formula, space group, system, method, result
Sr2GaTaO6, I4/m, -, HSE06 hybrid DFT, "BTE-calculated a-axis lattice thermal conductivity κL at T = 300 K at the HSE06 level 3.75 W m-1 K-1; BTE-calculated LTC along the b axis at 300 K using HSE06 3.75 W m-1 K-1; HSE06 lattice thermal conductivity κ_lat in the c direction at 300 K from the phonon Boltzmann equation 4.66 W m-1 K-1; mean free path above which phonons carry half of the heat at 300 K (Boltzmann transport, HSE06) 2.9 nm; average lattice thermal conductivity without isotope scattering at 300 K from the Boltzmann transport equation using HSE06 4.06 W m-1 K-1; Γ_4ph/Γ_total of heat-carrying modes (300 K, BTE, HSE06) 15.5 %"
skutterudite Ir2Sn3Se3, "R-3, No. 148", (0001) surface plane, r2SCAN meta-GGA, γ_surf 0.98 J m⁻²